- thermal ALD of Co on Co(0001) from Co(Me-amd)2, then H2O2, doses: 10 Pa for 2 s then 100 Pa for 10 s, with 5 s purges, Me-amd: N,N'-dimethylacetamidinate: a mean-field microkinetic model on optB88-vdW//rev-vdW-DF2 (worse than guessing on published processes) (remark: this model missed its lab check; the model has no sink for the precursor's carbon, so any that stays limits growth; saturation is unsure, as dense layers rebuild the surface; self-limited growth) net Co growth per cycle (400 °C) 4.6 atoms/nm²
- amorphous silicon oxycarbide with 9% C and no H (modelled as Si42C10O64), reaction Si-O + CH3OH → Si-OCH3 + H-O of one molecule with one Si-O bond, at one 1.68 Å bond picked for a low product, with the attacked Si bonded to 3 O and 1 C, and the leaving O to 2 Si at an angle of 125° to the bond: r²SCAN+rVV10 (remark: the glass is a bond-switching model) zero-point correction to the energy of the molecule beside the bond before it reacts (relative to the free gas and the empty glass) 0.08 eV, zero-point correction to the transition-state energy (relative to the free gas and the empty glass) 0.01 eV, zero-point correction to the reaction energy (from the free gas and the empty glass) 0.07 eV
- hydroxylated monoclinic ZrO2(001) with 7.5 bridging OH per nm², recoil ejection of OH from the surface, outward momentum normal to the surface imparted to the entire OH moiety, attached via 2 O–Zr bonds with its O lying 0.48 Å beneath the topmost atom, 1.07 nm² simulation cell, 0 K: r²SCAN+rVV10 on r²SCAN geometries (remark: not checked against measurements) frozen-atom removal energy (to take neutral OH far away with every atom frozen) 5.93 eV
- amorphous In-Ga-Zn oxide (In:Ga:Zn = 10:1:1), Zn atom (bonded to 5 O at 2.00 to 2.07 Å), defect-free, quenched sample 5: LAK on r²SCAN geometries (remark: such values missed their lab check; a learned potential made the glass) quadrupole coupling C_Q of ⁶⁷Zn 14.6 MHz
- polar orthorhombic Hf0.5Zr0.5O2 (space group Pca2_1) with 6.25% of the cations replaced by Mg and 12.5% by Ta, zero stress, single Hf13Zr13Ta4Mg2O64 SQS cell, homogeneous polarization switching with polar and spacer layers interchanged: r²SCAN+rVV10 (remark: not checked against measurements) energy of the reversed state relative to the start, with the dopants left in place 0.8 meV per formula unit, spontaneous polarization (half the charge switched along c) 52.7 μC/cm²
- gas-phase dissociative ionization e⁻ + guan → (CH3)2CHNCNCH(CH3)2 + NMe2⁺ (rearranged) + 2 e⁻, parent molecule: the neutral radical of the N,N'-diisopropyl-2-dimethylamidoguanidinato ligand: ωB97M-V//ωB97X-D3(BJ) (remark: not checked against measurements) thermochemical threshold energy at 0 K 6.53 eV
- a-SiO2 surface at a coverage of 4.1 F nm⁻², etch step (*O)SiF3 + NF3(g) → *ONF2 + SiF4(g) (NF3 breaking the last Si-O back bond; once the site has reacted with 2 HF), at the Si atom initially coordinated to three F at 1.56, 1.57 and 1.57 Å and one O at 1.60 Å, breaking the 1.60 Å bond, 1.45 nm² supercell: r²SCAN+rVV10 (remark: one edge is a state of the slab's back; one patch of a glass that a learned potential made; one site of one small amorphous model; the surface is metastable, as it has a lower form) highest occupied level of the slab (before the step, relative to vacuum) -8.70 eV, lowest unoccupied level of the slab (before the step, relative to vacuum) -2.14 eV, highest occupied level of the slab (after the step, with any gaseous product gone, relative to vacuum) -8.80 eV, lowest unoccupied level of the slab (after the step, with any gaseous product gone, relative to vacuum) -2.74 eV
- N3≡Ga• + CH3 near the polar-face Si3N4/GaN interface, 0.6 Å deep in GaN, interface 1, Ga-face (0001) GaN/Si3N4: HISS (remark: one site in one model; shallow levels aren't counted; a lower structure may be missing; the carrier is trapped on other atoms nearby; its depth differs with its charge) stable charge with the Fermi level at the VBM of GaN 1 e, stable charge with the Fermi level at the CBM of GaN 0.00 e